First-principles data

Within HSE06, monoclinic TiCs2F4Cl2 in C2/m, #12 (remark: without LO-TO splitting) is found to have a highest phonon wavenumber at q = 0 (without LO–TO splitting) of 597 cm⁻¹.